According to PBEsol, ZrCo2H4 [I41/a] (remark: doubtful: it includes the strain energy of another functional's geometry) has an E_form of -0.35 eV/atom. At the PET-OMat-S (machine-learned potential) level, LiCo₄Au₂Cd [Pmmm, #47] shows an E_form of 0.29 eV/atom. At the MACE-MPA-0 (machine-learned potential) level, LuInO₃ [C2/m, #12] shows an E_form of -2.71 eV/atom. At the PBE level, CoAu₅Cu₄ [Imma, #74] shows an E_form of 0.04 eV/atom. At the PBEsol level, RhPtO₄ [Cmmm, #65] (remark: doubtful) shows an E_form of -0.75 eV/atom. According to rSCAN, ordered W₀.₅Mo₀.₅S₂ [P6̄m2, #187] (remark: doubtful: it includes the strain energy of another functional's geometry) has an E_form of -0.98 eV/atom. According to SevenNet-l3i5 (machine-learned potential), AgCu₅Al₂ [Amm2, #38] has an E_form of -0.14 eV/atom. According to PET-OMAD-S (machine-learned potential), molybdenum mononitride [I4/mmm, #139] (remark: doubtful: it includes the strain energy of another functional's geometry) has an E_form of -0.35 eV/atom. Experimentally, MoN (phase not stated) has a formation enthalpy of -17 kcal/mol. At the PBE+D3(BJ) level, calcium nitride fluoride [P3̄m1, #164] shows an E_form of -2.09 eV/atom. According to RPBE, Pt2Ni2SiGe3 [Pm] (remark: doubtful: it includes the strain energy of another functional's geometry) has an E_form of -0.39 eV/atom. At the LDA level, Sc₂GaAlO₆ [R3, #146] (remark: doubtful: it includes the strain energy of another functional's geometry) shows an E_form of -3.32 eV/atom. At the rVV10 level, CdSnBr₄ [P4/nmm, #129] shows an E_form of -0.78 eV/atom. At the PET-MAD-S 1.6 (machine-learned potential) level, SnPb₂C₃ [Imm2, #44] shows an E_form of 1.20 eV/atom. According to PBE, NiRuCuAl [F-43m] has an E_form of -0.15 eV/atom. According to r²SCAN, Lu2InGaO6 [P-6m2] has an E_form of -2.88 eV/atom. According to PBE, Sc3InN4 [C2/m] (remark: doubtful: it includes the strain energy of another functional's geometry) has an E_form of -1.38 eV/atom.